Simulation summary

With HSE06, we obtain for the Ge-C pair (Ge_Si–C_i) in Si (charge -1, spin 1/2, about Cs symmetry, nucleus: Si with 4 Si at 2.37 to 2.44 Å, 3.37 Å from the atom with the most spin) (remark: the isotropic part lacks core polarization) a ²⁹Si isotropic hyperfine coupling constant of -56.4 MHz and a ²⁹Si anisotropic HFCC A_aniso (A∥ = A_iso + 2A_aniso) of 2.37 MHz.